Relaxed structures from a DFT study of Ti(NMe2)4 adsorbed on bare Si0.5Ge0.5(100), with buckled dimers (p(2×2))

They can include metastable forms and reference structures, such as a clean host or a free molecule. Learned potentials proposed many of the starting structures, and made any amorphous part.

A slab (C8Ge28H40N4Si28Ti), relaxed in r2SCAN+rVV10 with the first 32 atoms held:
109
Lattice="11.0667 0 0 0 11.0667 0 0 0 34" pbc="T T F"
H 3.598 0.842 5.015
H 9.121 0.841 5.006
H 4.704 1.916 5.021
H 10.257 1.954 5.036
H 0.807 3.582 5.037
H 6.372 3.599 5.017
H 1.93 4.685 5.029
H 7.483 4.721 5.046
H 9.133 6.326 5.044
H 3.584 6.371 5
H 4.724 7.489 5.036
H 10.237 7.505 5.044
H 0.831 9.102 5.049
H 6.342 9.119 5.042
H 1.928 10.234 5.017
H 7.467 10.225 5.018
Ge 2.767 0 5.959
Ge 8.3 0 5.959
Si 0 2.767 5.959
Ge 5.533 2.767 5.959
Ge 2.767 5.533 5.959
Si 8.3 5.533 5.959
Si 0 8.3 5.959
Si 5.533 8.3 5.959
Si 1.383 1.383 7.343
Ge 6.917 1.383 7.343
Si 4.15 4.15 7.343
Ge 9.683 4.15 7.343
Si 1.383 6.917 7.343
Si 6.917 6.917 7.343
Ge 4.15 9.683 7.343
Ge 9.683 9.683 7.343
Si 2.723 2.823 8.677
Si 0.053 5.523 8.703
Ge 5.532 5.52 8.723
Ge 2.759 8.26 8.746
Si 8.247 8.329 8.683
Si 5.539 11.065 8.714
Ge 0.009 0.026 8.761
Ge 8.345 2.712 8.786
Ge 4.112 1.403 9.997
Si 6.935 4.128 10.042
Ge 9.662 6.931 9.961
Si 1.378 4.149 10.141
Si 1.403 9.68 10.067
Si 9.736 1.37 10.233
Ge 4.158 6.896 10.234
Ge 6.888 9.693 10.169
Si 8.274 5.548 11.276
Ge 5.516 2.792 11.423
Ge 0.007 8.301 11.416
Si 2.766 11.056 11.358
Si 0.06 2.753 11.547
Si 5.526 8.317 11.614
Ge 2.73 5.49 11.676
Ge 8.349 11.048 11.665
Ge 9.632 4.24 12.727
Si 7.003 6.851 12.745
Si 1.498 1.34 12.842
Si 4.048 9.73 12.849
Ge 6.969 1.521 13.038
Ge 1.361 7.045 13.034
Si 9.658 9.507 13.005
Ge 4.159 4.019 13.056
Si 0.666 10.362 13.623
Si 4.838 0.702 13.663
Si 6.162 5.042 13.975
Si 10.422 6.094 13.991
Ge 7.945 3.404 14.321
Ge 8.637 7.726 14.302
Ge 3.132 2.211 14.502
Ge 2.381 8.862 14.464
H 10.663 3.464 15.4
H 5.968 7.652 15.429
H 1.147 4.328 15.508
H 4.402 6.814 15.545
N 10.49 5.547 15.759
N 6.107 5.561 15.752
C 0.132 4.258 15.92
C 5.423 6.859 15.942
H 4.316 4.549 16.289
H 1.199 6.582 16.302
H 5.772 3.551 16.355
Ti 8.3 5.523 16.358
H 10.791 7.552 16.387
C 5.38 4.549 16.553
C 0.137 6.56 16.571
H 7.604 2.495 16.863
H 8.917 8.537 16.895
H 0.207 3.999 16.977
H 5.37 7.102 17.005
H 9.182 2.136 17.561
H 5.478 4.768 17.619
H 0.047 6.325 17.634
C 8.273 2.744 17.679
N 8.597 4.162 17.697
N 7.995 6.837 17.742
C 8.297 8.26 17.741
H 7.374 8.856 17.685
H 7.805 2.454 18.632
H 8.81 8.537 18.675
H 10.291 3.806 18.904
C 9.379 4.419 18.898
H 6.974 5.496 19.014
H 9.664 5.465 18.972
C 7.238 6.548 18.951
H 6.315 7.144 18.982
H 8.815 4.147 19.801
H 7.812 6.818 19.849

The free adsorbate (C8H24N4Ti), relaxed in r2SCAN+rVV10:
37
C8H24N4Ti
Ti -0.003 -0.009 0.009
C -0.765 -2.879 0.715
N 0.101 -1.733 0.83
C 1.266 -1.995 1.647
H -0.242 -3.739 0.27
H -1.138 -3.204 1.698
H -1.624 -2.646 0.086
H 0.99 -2.251 2.68
H 1.917 -1.115 1.686
H 1.862 -2.83 1.249
C 2.37 1.671 -0.833
N 1.658 0.416 -0.842
C 2.383 -0.622 -1.541
H 2.548 2.04 -1.854
H 1.804 2.429 -0.291
H 3.355 1.575 -0.35
H 1.83 -1.564 -1.515
H 3.373 -0.799 -1.094
H 2.547 -0.359 -2.597
C -2.735 -0.042 -0.868
N -1.364 -0.036 -1.331
C -1.264 0.03 -2.768
H -2.774 -0.068 0.225
H -3.286 -0.917 -1.243
H -3.281 0.855 -1.2
H -1.746 0.936 -3.166
H -0.218 0.041 -3.075
H -1.755 -0.831 -3.246
C -0.923 2.605 0.883
N -0.405 1.327 1.321
C -0.334 1.229 2.759
H -0.993 2.64 -0.207
H -1.928 2.797 1.29
H -0.278 3.436 1.205
H 0.048 0.253 3.059
H 0.326 2 3.185
H -1.324 1.361 3.223
